Calculated properties

DFT-r2SCAN predicts that an O atom (neighbours Ga at 1.98 Å (which has 4 O), Zn at 2.11 Å (4 O), In at 2.12 Å (5 O), Ga at 2.22 Å (5 O); 2.39 Å from the defect) at an O vacancy (charge 0; the missing O was bonded to 3 In and 1 Ga; nearest metals In at 1.5 Å, Ga at 1.8 Å, In at 2.3 Å, In at 2.4 Å and Zn at 3.0 Å) in amorphous 3:1:2 indium-gallium-zinc oxide (remark: not checked against measurements; a learned potential made the glass; it may ionize in a larger cell; with the core hole its sign may differ) has an initial-state O 1s core-level shift (CLS) from the mean O binding energy in the defect-free film of 0.35 eV and an O 1s binding energy shift without final-state effects, relative to the same atom in the absence of the defect of 0.46 eV. LAK on r2SCAN+rVV10 geometries gives 2H-phase WSe$_{2}$ (P63/mmc) with 2.08% S-for-Se substitution (dopant concentration 6.7×10²⁰ cm⁻³) (layered bulk, neutral dopants in a periodic supercell, undoped r2SCAN+rVV10 lattice parameters, without SOC) (remark: not checked against measurements) a conduction valley energy at k = K + 0.25(H − K) relative to the CBM in the undoped host of 0.262 eV, a change on doping in the energy of the conduction valley at 0.25 of the way from K to H relative to the band edge of -0.018 eV, a depth of the valence valley at K below the valence band edge in the undoped host of 0.222 eV and a doping-induced change in the K valence valley depth beneath the valence band top of 0.013 eV. binary-encounter-Bethe (BEB) theory on G0W0 levels//ωB97X-D3(BJ) predicts that gaseous InMe2Ph (name: dimethyl(phenyl)indium) (remark: this method missed its lab check) has a maximum total electron-impact ionization cross section of 25.7 Å². DFT-PBEsol predicts that V_Zr at the ⟨a⟩-type edge dislocation on the prismatic plane in hexagonal Zr in P6$_{3}$/mmc, no. 194 (b = 1/3⟨11-20⟩, line direction [0001], slip plane (1$\bar{1}$00), one defect per 10.2 Å of dislocation line) (remark: the same calculation in r2SCAN missed its lab check in other metals) has a binding energy to the dislocation (positive = attractive) of 1.58 eV. LAK on r2SCAN geometries gives an In atom (bonded to 7 O; 3.81 Å from the defect) at an O vacancy holding one H (charge -1; as H on metal; the missing O was bonded to 4 In; nearest metals In at 1.8 Å, In at 1.9 Å, In at 2.1 Å, In at 2.8 Å and Ga at 3.7 Å) in amorphous 5:1:3 indium-gallium-zinc oxide (remark: such values missed their lab check, which had only other elements; a learned potential made the glass; it may ionize in a larger cell; metals trap two of the electrons, and in HSE06 such forms are almost never as stable as charge +1) a ¹¹⁵In nuclear quadrupole coupling constant (C_Q) of -223 MHz. DFT-r2SCAN predicts that the (111) surface of PbSe in Fm-3m (17.8 Å slab, with a stepped cut in a cell of 4.37 × 7.57 Å) (remark: may depend on the slab's thickness; may be a surface state) has an ionization energy from the highest occupied level of 4.13 eV. r2SCAN+rVV10 gives the etch step F2(g) → F (on a further Si) + F (on its neighbour Si and a further Si), with the surface's Si-Si parted (the first reaction of F2 near the Si-Si back bond of (*Si)3SiF) on Si(111) with every top Si atom bearing a single F (A = 1.15 nm² per surface cell) (remark: this method missed its lab check on barriers; a structure isn't fully relaxed; another bond may react more easily) a transition state energy with respect to the separated reactants of 0.08 eV. optB88-vdW//rev-vdW-DF2 predicts that the reaction Ta(CH$_{3}$)$_{3}$Cl$_{2}$* + Al* → Ta(CH$_{3}$)$_{3}$Cl* + AlCl* on Al-terminated Al$_{3}$Ta(110) precovered with 17.2 Al per nm² (lateral cell area: 1.4 nm²) (remark: the same calculation in rev-vdW-DF2 missed its lab check on clean surfaces' barriers; a lower path, on which other bonds change too, may exist; the clean surface's value is doubtful; it binds differently on the clean surface) has a transition-state destabilization relative to the clean surface, both energies referenced to the gas (positive = less stable) of 0.73 eV. DFT-r2SCAN gives Pt on Ti's site in TiSi2 in Cmcm a Pt Bader charge of -1.62 e, a μ(Pt) of 0 Bohr magnetons, a trace of the relaxation volume tensor of 7.9 Å3 and a shortest Pt-Si interatomic distance of 2.30 angstrom. optB88-vdW//rev-vdW-DF2 gives the reaction CH2CN* → CH2* + CN* on Hf/N-terminated HfN(100) (remark: not checked against measurements) a reaction energy E$_{rxn}$, non-interacting separate adsorbates of 0.63 eV. transition-state theory on rev-vdW-DF2 on r2SCAN+rVV10 geometries predicts that one Ne atom in HfAl$_{2}$O$_{5}$ glass (remark: not checked against measurements; a learned potential made the glass; uncertain by an order of magnitude or more; a real film may be far more permeable; in some cells the top is approximate, as no saddle converged, or what the saddle joins is unconfirmed, or the barrier is only a lower bound for its path) has a lg P at 25 °C (permeability P in mol/(m·s·Pa), dilute permeant, median over 5 cells) of -64.5, a lg P at 200 °C (permeability P in mol/(m·s·Pa), dilute permeant, median over 5 cells) of -45.9 and a lg P at 400 °C (permeability P in mol/(m·s·Pa), dilute permeant, median over 5 cells) of -36.5. HSEsol predicts that an As–Ga defect pair (As$_{Si}$–Ga$_{Si}$) in alpha-quartz O$_{2}$Si (most favourable atomic arrangement for each defect charge) (remark: not checked against measurements) has a minimum principal component of the elastic dipole tensor for q = 0 (positive = expansive) of -1.7 eV, a P$_{2}$ (q = 0), elastic dipole tensor eigenvalue with P$_{1}$ ≤ P$_{2}$ ≤ P$_{3}$ (positive for expansion) of 0.7 eV and an elastic dipole tensor, max. principal value (q = 0, > 0 for expansion) of 3.2 eV. DFT-r2SCAN predicts that an In atom (bonded to 6 O; 3.42 Å from the defect) (the higher in coupling of 2 such) at interstitial H (charge -1; as H on metal; nearest metals Ga at 1.6 Å, Ga at 2.9 Å, In at 3.4 Å, In at 3.4 Å and Ga at 3.5 Å) in amorphous In-Ga-O with In:Ga = 1:5 (remark: such values missed their lab check, which had only other elements; a learned potential made the glass; usually not the lowest form at this charge; the sign means little, as η is near 1) has a ¹¹⁵In nuclear quadrupole coupling constant (C_Q) of -156 MHz and an electric field gradient asymmetry parameter of 0.99. DFT-r2SCAN predicts that an O atom (bonded to 3 In and 1 Ga; 3.79 Å from the defect) (the higher in shift of 2 such) at interstitial H (charge +1; as a hydroxyl; nearest metals In at 2.5 Å, In at 2.6 Å, In at 2.8 Å, Ga at 2.8 Å and In at 3.1 Å) in amorphous In-Ga-O with In:Ga = 2:1 (remark: not checked against measurements; a learned potential made the glass; without the cell's charged background, about 0.2 eV higher per unit of positive charge; with the core hole its sign may differ) has an initial-state O 1s core-level shift (CLS) from the mean O binding energy in the defect-free film of 0.25 eV and an O 1s binding energy shift without final-state effects, relative to the same atom in the absence of the defect of 0.09 eV. DFT-r2SCAN predicts that a Ga atom (bonded to 4 O; to 5 O without the defect; 2.52 Å from the defect) at an O vacancy (charge +2; the missing O was bonded to 2 Ga and 2 Zn; nearest metals Ga at 1.7 Å, Zn at 2.1 Å, Ga at 2.5 Å, Zn at 2.7 Å and Ga at 3.1 Å) in a-InGaZnO$_{4}$ at a low density of 4.75 g/cm³ (remark: not checked against measurements; a learned potential made the glass; includes a lasting rearrangement of the glass; without the cell's charged background, about 0.2 eV higher per unit of positive charge; with the core hole its sign may differ) has an initial-state Ga 1s core-level shift (CLS) from the mean Ga binding energy in the defect-free film of 0.19 eV and a Ga 1s binding energy shift without final-state effects, relative to the same atom in the absence of the defect of -0.02 eV. DFT-PBEsol gives a Ge adatom on W(100) (remark: not checked against measurements) an E$_{b}$ of the adatom relative to the free atom (negative = bound) of -6.487 eV.